Simulation summary

the PdSe(100)/ZnAs(001) interface was studied in r2SCAN+rVV10 with HSE06 band edges, where its valence band step from ZnAs to PdSe equals -0.64 eV and its conduction band step from ZnAs to PdSe equals -0.66 eV.
Within r²SCAN, F₆HgKTl [P312] is found to have an electric field gradient Vzz at Hg of 11.4 ×10²¹ V/m², an asymmetry parameter of the electric field gradient at Hg of 0.00, a magnitude of the Hg quadrupole coupling constant of 107 MHz and a highest ν_NQR(Hg) of 53.4 MHz.
The S_P defect in Ag₃Ge₃P₆Sn₂ [I4̄3m] was studied in HSE06 (remark: further charges may be stable), where its E(+/−) - E_VBM equals 0.45 eV and its E_CBM - E(+/−) equals 0.06 eV.
CeAuSiH [P-3m1] was studied in r²SCAN, where its electric field gradient Vzz at Au equals 32.7 ×10²¹ V/m², its asymmetry parameter of the electric field gradient at Au equals 0.01, its magnitude of the Au quadrupole coupling constant equals 432 MHz and its highest ν_NQR(Au) equals 216 MHz.
B₂CoIrSc [I4̄m2] was studied in r²SCAN, where its asymmetry parameter of the electric field gradient at B equals 0.63.
Within r²SCAN, CaMgPtGa2 [Imm2] is found to have an electric field gradient Vzz at Pt of 15.0 ×10²¹ V/m² and an asymmetry parameter of the electric field gradient at Pt of 0.84.
Within r²SCAN, HO₈P₂RbZn₂ [P1̄] (evaluated at temperature T = 300 K) is found to have a phonon thermal conductivity in the a direction inside one 100 nm grain of 1.0 W/m·K, an intragranular κ_lat along the b axis (grain size 100 nm) of 0.96 W/m·K and a κL along c in a single 100 nm grain of 0.87 W/m·K.
Within r²SCAN, CuAuIn2 [Amm2] is found to have a magnitude of the Au quadrupole coupling constant of 242 MHz and a highest ν_NQR(Au) of 121 MHz.
Within r²SCAN, AuFeTi₂ [P4/mmm] is found to have a mean spins by Hirshfeld partitioning (Fe) of 1.88 μB.
IrO₈Rb₃Sr₃ [R3̄m] was studied in r²SCAN, where its electric field gradient Vzz at Ir equals -1.57 ×10²¹ V/m², its asymmetry parameter of the electric field gradient at Ir equals 0.00, its magnitude of the Ir quadrupole coupling constant equals 30.9 MHz and its highest ν_NQR(Ir) equals 15.4 MHz.
Within r2SCAN with spin–orbit coupling, AlCo₄Fe [C2/m] is found to have a local orbital moment on Fe with [−0.05 0 1] as the spin quantisation axis of 0.053 μ_B, a local orbital moment on Al with [−0.05 0 1] as the spin quantisation axis of -0.002 μ_B and an orbital moment μL of Fe for b-axis magnetisation of 0.048 μ_B.
The Fe_Ga defect in GaInN₂ [I4̄2d] (in equilibrium with the competing phases the host would decompose into) was studied in r2SCAN with HSE06 band edges, where its defect formation energy ΔHD,q (q = +3, EF = EV) equals -0.74 eV, its defect formation energy ΔHD,q (q = +2, EF = EV) equals -0.61 eV and its defect formation energy ΔHD,q (q = +1, EF = EV) equals -0.20 eV.
Fe₄Ir [I4/m] was studied in r2SCAN with spin–orbit coupling, where its Fe orbital magnetic moment (spin quantization axis along c) equals 0.082 μ_B, its Ir orbital magnetic moment (spin quantization axis along c) equals 0.071 μ_B, its orbital contribution to the Fe magnetic moment with spins oriented along the a axis equals 0.074 μ_B and its orbital contribution to the Ir magnetic moment with spins oriented along the a axis equals 0.071 μ_B.
Within r2SCAN+rVV10, Ca₂InPSb [P2₁/m] is found to have a T_lum (film thickness 10 nm) of 42 %.
Mn3FeAs4 [P2/m] was studied in r2SCAN with spin–orbit coupling, where its magnetocrystalline anisotropy coefficient equals 0.23 MJ/m³, its magnetic anisotropy ΔE equals 0.049 meV per magnetic atom, its μ₀H_K equals 0.51 T, its hardness parameter κ equals 0.47 and its theoretical maximum energy product equals 259 kJ/m³.
Within r²SCAN, IrTa [P2₁/m] is found to have an asymmetry parameter of the electric field gradient at Ta of 0.95, an electric field gradient Vzz at Ir of 5.64 ×10²¹ V/m² and an asymmetry parameter of the electric field gradient at Ir of 0.14.
Within r²SCAN, Rh4Pt [Immm] is found to have an electric field gradient Vzz at Pt of -1.93 ×10²¹ V/m² and an asymmetry parameter of the electric field gradient at Pt of 0.03.
Within r2SCAN+rVV10, C₆H₃ClN₃S₂Se₂ [P2₁2₁2₁] is found to have a net spin moment of 0.00 μB per atom.
LaMg2Au2Zn2 [R-3m] was studied in r²SCAN, where its asymmetry parameter of the electric field gradient at Au equals 0.00, its magnitude of the Au quadrupole coupling constant equals 285 MHz and its highest ν_NQR(Au) equals 143 MHz.
Within HSE06, Br₇K₂Mn₂ [P1̄] is found to have a computed bandgap of 0.65 eV.
FeMo2O8(O2) [P-1] was studied in r2SCAN+rVV10, where its effective mass mn* for electrons 7° away from [101] equals 12 m_0 and its effective mass mn* for electrons 11° away from [101̄] equals 14 m_0.
Within r2SCAN+rVV10 with HSE06 band edges, the SiC(110) [F4̄3m]/BiAlO₃(112̄0) interface is found to have a conduction band step from BiAlO₃ to SiC of 0.54 eV.
Within r²SCAN, In₄IrRh₂ [R3̄m] is found to have an electric field gradient Vzz at Ir of -1.26 ×10²¹ V/m², an asymmetry parameter of the electric field gradient at Ir of 0.00, a magnitude of the Ir quadrupole coupling constant of 24.8 MHz and a highest ν_NQR(Ir) of 12.4 MHz.
Within r²SCAN, the 197Au Mössbauer spectrum of AgAu₂Pt [P4/mmm] is found to have an Au quadrupole splitting of 1.09 mm/s, an electric field gradient Vzz at Au of 9.09 ×10²¹ V/m² and an asymmetry parameter of the electric field gradient at Au of 0.91.
Within r2SCAN with HSE06 band edges, the F_O defect in Ba₂LaNbO₆ [C2/m] (lattice site 4i, frac. coords [0.27, 0, 0.2]) (remark: further charges may be stable) is found to have an E_CBM - E(+/0) of 0.24 eV.
The Siᵢ defect in Zn₂SiO₄ (zinc silicate) [I4̄2d] was studied in r2SCAN with HSE06 band edges, where its number of unpaired electrons per defect of charge +4 equals 0.00, its number of unpaired electrons per defect of charge +3 equals 1, its number of unpaired electrons per defect of charge +2 equals 0.00 and its number of unpaired electrons per defect of charge 0 equals 0.00.
Within r2SCAN with spin–orbit coupling, B₄CaMn [Cmmm] is found to have a magnetocrystalline anisotropy coefficient of 0.032 MJ/m³ and a magnetic anisotropy ΔE of 0.012 meV per magnetic atom.
CuNiS₄ [C2/c] was studied in r2SCAN with spin–orbit coupling, where its orbital moment μL of Cu for b-axis magnetisation equals 0.019 μ_B, its orbital moment μL of Ni for b-axis magnetisation equals 0.014 μ_B, its local orbital moment on Cu with [0.09 0 1] as the spin quantisation axis equals 0.006 μ_B and its local orbital moment on Ni with [0.09 0 1] as the spin quantisation axis equals 0.015 μ_B.
Within r2SCAN+rVV10, the 197Au Mössbauer spectrum of AuSe₄Sn [C2/m] is found to have an Au quadrupole splitting of -1.19 mm/s, an electric field gradient Vzz at Au of -11.2 ×10²¹ V/m² and an asymmetry parameter of the electric field gradient at Au of 0.12.
The 197Au Mössbauer spectrum of Al₃Au₆Sr₂ [R3̄c] was studied in r²SCAN, where its Au quadrupole splitting equals 2.51 mm/s, its electric field gradient Vzz at Au equals 22.1 ×10²¹ V/m² and its asymmetry parameter of the electric field gradient at Au equals 0.65.
AuCuPtZn [Pmmm] was studied in r²SCAN, where its electric field gradient Vzz at Au equals 20.6 ×10²¹ V/m², its asymmetry parameter of the electric field gradient at Au equals 0.49, its magnitude of the Au quadrupole coupling constant equals 272 MHz and its highest ν_NQR(Au) equals 141 MHz.
Fe₈Hf₃Ta [R3m] was studied in r2SCAN with spin–orbit coupling, where its magnetocrystalline anisotropy coefficient equals -0.059 MJ/m³ and its magnetic anisotropy ΔE equals -0.0078 meV per magnetic atom.